Computed values

Compound, Case, Theory, Remark, Result
a free-standing (011) film of 8 cation layers cut from polar orthorhombic (Pca21) Hf0.5Zr0.5O2, "polar axis c, Hf and Zr in alternate planes, with 1 × (NH2⁻ added on the positive face and H⁺ added on the negative face) per 37 Å² cell", HSE06 on r2SCAN+rVV10 geometries, not checked against measurements; the bare film is only metastable; sensitive to the arrangement of H, "change in ionisation energy from the bare film (from the bulk band edge, mean of both faces) 0.41 eV"
gaseous AlH2(NEt2), name: (diethylamido)dihydridoaluminium, G0W0@ωB97X-D3(BJ)//ωB97X-D3(BJ), not checked against measurements, "binding energy of occupied level 8 (counted from the highest, with levels of like energy grouped) 14.4 eV; binding energy of occupied level 9 (counted from the highest, with levels of like energy grouped) 14.8 eV; binding energy of occupied level 10 (counted from the highest, with levels of like energy grouped) 16.1 eV; binding energy of occupied level 11 (counted from the highest, with levels of like energy grouped) 16.7 eV; binding energy of occupied level 12 (counted from the highest, with levels of like energy grouped) 18.9 eV; binding energy of occupied level 13 (counted from the highest, with levels of like energy grouped) 20.9 eV"
gaseous NiCp, name: (cyclopentadienyl)nickel, G0W0@ωB97X-D3(BJ)//ωB97X-D3(BJ), not checked against measurements, "binding energy of occupied level 7 (counted from the highest, with levels of like energy grouped) 8.5 eV; binding energy of occupied level 8 (counted from the highest, with levels of like energy grouped) 8.8 eV; binding energy of occupied level 9 (counted from the highest, with levels of like energy grouped) 9.0 eV; binding energy of occupied level 10 (counted from the highest, with levels of like energy grouped) 9.3 eV; binding energy of occupied level 11 (counted from the highest, with levels of like energy grouped) 9.5 eV; binding energy of occupied level 12 (counted from the highest, with levels of like energy grouped) 9.7 eV"
gas-phase dissociative electron attachment e⁻ + Ga(NH2)(NHtBu)2 → Ga(NH2)(NHtBu) + NHtBu⁻, -, ωB97M-V//ωB97X-D3(BJ), not checked against measurements, thermochemical threshold energy at 0 K 2.84 eV
SiH₂Cl₂(ads) → SiHCl₂(ads) + H(ads) over Cp-precovered (1.9 per nm²) Co/Si-terminated CoSi(100), periodic surface cell of 1.56 square nanometres, harmonic transition-state theory on optB88-vdW//rev-vdW-DF2, the same calculation in rev-vdW-DF2 missed its lab check on clean surfaces' barriers, "log10 of the forward rate constant in s⁻¹ (200 °C) 10.7; log10 of the forward rate constant in s⁻¹ (300 °C) 11.2; log10 of the forward rate constant in s⁻¹ (400 °C) 11.6; log10 of the backward rate constant in s⁻¹ (300 °C, per site at unit coverages) 11.1; log10 of the reaction probability per collision from the gas (300 °C, if the layer doesn't block it) 0.0"
reaction Al(N(CH3)2)2(acac)* → Al(N(CH3)2)(acac)* + N(CH3)2* on Al/Cu-terminated η2-CuAl(001) (axes b < c < a), acac: acetylacetonate, optB88-vdW//rev-vdW-DF2, this method puts whole depositions too far uphill, reaction energy (each species adsorbed separately) -0.08 eV
oxygen vacancy with incorporated hydrogen near the interface between amorphous HfO₂ and the amorphous SiO₂ beneath it, at a depth of 2.0 Å in amorphous HfO₂ from interface 1, r2SCAN, one site in one model; the defect moves or rebonds away from this site; a lower structure may be missing; the passivant doesn't stay bonded at the defect; a nearby site is lower; a lower state of another sort isn't counted; not checked against measurements, binding energy (positive if bound) relative to a free H atom (charge +2 before and after) 0.50 eV
lone Ni adatom on stepped Rh(111) at the B step (triangular microfacet), -, transition-state theory on r2SCAN+rVV10 with PBEsol's prefactor, this method missed its lab check on barriers; the slab's magnetism may be an artefact, rate per path of hopping along the step's foot (25 °C) 61000 s⁻¹; rate per path of hopping along the step's foot (100 °C) 2e+06 s⁻¹; rate per path of hopping along the step's foot (250 °C) 1e+08 s⁻¹; rate per path of hopping along the step's foot (400 °C) 9.5e+08 s⁻¹
reaction Pt(CH2)(CH3)(cod)* → Pt(CH3)(cod)* + CH2* on Pt(111), "cod: 1,5-cyclooctadiene", harmonic transition-state theory on optB88-vdW//rev-vdW-DF2, the same calculation in rev-vdW-DF2 missed its lab check on barriers, "log10 of the backward rate constant in s⁻¹ (300 °C, per site at unit coverages) 6.2"
elementary step Ta(CH₃)₃Cl₂(ads) + H(ads) → Ta(CH₃)₂Cl₂(ads) + CH₄(ads) on Si-terminated TaSi₂(101̄2) at a precoverage of 13.8 H nm⁻², periodic surface cell of 1.53 square nanometres, rev-vdW-DF2, "this method missed its lab check on clean surfaces' barriers; the surface itself rearranges; the layer rearranges into a higher form than its reference, and a lower one may exist", activation barrier from the separately adsorbed reactants 1.28 eV
an O vacancy near the interface of SiO2 on the polar faces of 4H-SiC, "5.6 Å into the amorphous SiO2 from interface 2, the C face, (000-1), of 4H-SiC against SiO2, total charge 0, reaction: Si-Si + H2 → Si-H + H-Si", HISS + transition-state theory with a kT/h prefactor, one path at one site in one model; not checked against measurements, log10 of the zero-point-corrected forward rate per second (at 125 °C) -20.8; log10 of the zero-point-corrected forward rate per second (at 400 °C) -6.8; log10 of the zero-point-corrected reverse rate per second (at 125 °C) -26.8; log10 of the zero-point-corrected reverse rate per second (at 400 °C) -10.4
cleavage of the Ti–O bond by H₃PO₄ in water for the TiF₃-OTi(OH)₃ cluster model of TiO₂, "3 additional explicit water molecules, 1 M etchant, alternative to the lowest pathway found, incoming group binds to the metal first", ωB97M-V/SMD//B3LYP-D4, "this method missed its lab check; the metal has fewer neighbors than in many solids, so may react far more easily than its film; the metal may hold too few waters; ωB97M-V's barriers on metals are below measured ones; forms with a further bridge, which can be much lower, were left out", Gibbs energy barrier at 25 °C (largest rise from the reactants or any minimum reached first) 56.3 kJ/mol